First-principles data

methyl-terminated amorphous SiO2 with residual OH (2.8 Si-CH3 and 1.4 OH per nm²), a model of SiOCH, (benzene)(1,3-cyclohexadiene)ruthenium adsorbed on a full inhibitor layer of acetic acid (bound by AcOH + OH* → C2H3O2* + H2O; 0.7 per nm²), 1.45 nm² surface unit cell, gas-phase pressure of 10 Pa by transition-state theory on ωB97M-V//r²SCAN+rVV10 (remark: not checked against measurements; one patch of a glass that a learned potential made; the slab may have a lower form; with estimated vibrations) => log10(equilibrium coverage) of the molecularly adsorbed species at 250 °C, as a fraction of sites and with reactions neglected -8.3